Cu3Nb7O19 [P63/m]
functional: r2SCAN+U
net magnetization: 0.00 μB/atom

Mo$_2$Ti [P-3m1, no. 164]
functional: r2SCAN
net magnetization: 0.00 μB/atom

LiZnGaSi3S3 [Pmc21]
functional: r2SCAN+rVV10
net magnetization: 0.00 μB/atom

AsMo$_5$ReTe$_7$ [P-1, no. 2]
functional: r2SCAN
net magnetization: 0.00 μB/atom

iron monosilicide [P6/mmm, no. 191]
functional: r2SCAN
net magnetization: 0.00 μB/atom
experiment: FeSi (phase not stated): saturation moment per atom = 0.1 μB (5 K, disordered alloy, per Fe atom, magnetisation measurements)

CdMgP$_2$Sr [P2$_1$/m, no. 11]
functional: PBEsol
net magnetization: 0.00 μB/atom

AuNa$_3$O$_{12}$Ru$_4$ [R3, no. 146]
functional: r2SCAN
net magnetization: 0.00 μB/atom

IrRu$_4$Si$_5$ [R-3m, no. 166]
functional: r2SCAN
net magnetization: 0.00 μB/atom

AlGa$_2$Ti$_3$ [P4/mmm, no. 123]
functional: r2SCAN
net magnetization: 0.00 μB/atom

Au$_4$Bi$_6$C$_9$Zr$_{12}$ [P-31m, no. 162]
functional: r2SCAN
net magnetization: 0.00 μB/atom

K$_2$S$_3$SbSe$_2$V [Pnma, no. 62]
functional: r2SCAN+rVV10
net magnetization: 0.00 μB/atom

AsCsGeLa$_4$O$_5$Zn$_2$ [P2/m, no. 10]
functional: r2SCAN
net magnetization: 0.00 μB/atom